DFT results

PET-OMat-S (machine-learned potential) run on tetragonal Pt2Pd3Cu (space group P4/mmm), +1.6% [100] uniaxial strain, lateral dimensions fixed finished: strain energy = 3.169 meV/atom, uniaxial stress (tension positive) = 4.118 GPa
HSE06 run on monoclinic Sr3MoO6 (space group P21/c), at p = 2 GPa finished: theoretical smallest valence-to-conduction band gap at the same k-point = 3.916 eV
HSEsol run on rhombohedral La5Sc3Sb8 (space group R-3m), cell parameters taken from La5Y3Sb8 finished: theoretical electronic band gap = 0.0 eV
vdW-DF-C09 run on Ga3BN3P (space group Cm) finished: density of electronic states g(E) within roughly 0.2 eV on either side of the Fermi level = 0.030 states/eV per atom